First-principles data

FeCo$_{4}$Mn [#191] | rVV10 | electronic DOS in a window of about ±0.2 eV centered on the Fermi energy 1.336 states/eV per atom | spin polarization around the Fermi energy -43.62 % | maximum local spin moment 2.736 μ_B | MAE (positive for easy axis) -0.019 meV atom⁻¹ | uniaxial magnetocrystalline anisotropy constant K$_{u}$ (positive for easy axis) -0.265 MJ/m³ | μ$_{orb}$ of the most magnetic element 0.023 μ_B
AuGaS2 [P42/m] | PET-OMat-S (machine-learned potential) (remark: without LO-TO splitting) | maximum zone-center phonon frequency (no LO-TO splitting) 374 1/cm
Ga$_{4}$Se$_{3}$S [#186] | AK13 | m$_{h}$* (harmonic average over directions) 0.614 m₀
CoV [#221] | LDA | magnetic moment per atom 0.89 μ_B/atom
BaAu$_{2}$SiS$_{3}$Se [#1], 40% unlike-species pairs, P1 ordering | HSE06 | atomic volume 25.8 Å3/atom
ilmenite-type ZnSnO3 [R-3], -3% uniaxial strain along [0001], other dimensions held | TASK | conduction-band effective mass 0.27 m₀
TaCoSn [#189] | PET-OMat-S (machine-learned potential) | E$_{form}$ -0.02 eV per atom
ReNiSn [#111] | r²SCAN | density 12.10 g cm⁻³ | average nearest-neighbor distance ⟨d$_{NN}$⟩ 2.514 Å | lattice parameter a 5.831 Å | lattice parameter c 5.872 Å
SnGe$_{3}$Te$_{4}$ [#47] | MACE-MPA-0 (machine-learned potential) | lowest q = 0 optical phonon frequency ν$_{opt}$ (minus sign if imaginary) -74.51 1/cm
MgCu$_{2}$HfTe$_{4}$ [#121] | PBEsol | C13 44.90 GPa | C33 67.43 GPa | C44 10.50 GPa | ν$_{VRH}$ 0.399 | polycrystalline P-wave velocity 3.326 km/s | shear sound speed (polycrystalline) 1.361 km/s
Fe3As [P63/mmc], spins 120° order | SOGGA | magnetic moment per atom 0.00 μ_B/atom
Ir$_{5}$GaAl$_{4}$ [#123] | PET-OMat-S (machine-learned potential) | E$_{form}$ -0.84 eV per atom
SrAg$_{2}$GeS$_{4}$ [#31], under biaxial strain of +1.5% in the (100) plane | HSE06 | longest S–neighbour distance in the first coordination sphere 2.554 Å | strain component in the direction normal to (100) -1.560 %
Nb$_{3}$Mo$_{2}$Ru [#65] | r²SCAN-L | theoretical E$_{gap}$ 0.00 eV
KVN$_{2}$ [#227] | PBEsol | conduction-band effective mass 0.20 m₀
Sc8C4S2TeSe [Imm2] | PET-OMAD-S (machine-learned potential) | atomic volume 15.8 Å3/atom